Simulation summary

| crystal | symmetry | system | functional | density of electronic states g(E) within roughly 0.4 eV on either side of the Fermi level [states/eV per atom] |
|---|---|---|---|---|
| Zr$_2$Ti$_3$Si$_4$ | P2$_1$/c | germanium at the silicon position (GeSi) (next to 1 Si, 5 Ti and 3 Zr), substitution level 1/16 | r2SCAN+SOC | 0.584 |
| Mo$_9$Pt$_2$Ag | P2/m | neutral silver on the platinum site (AgPt), 24 atoms per supercell | DFT-PBEsol | 0.748 |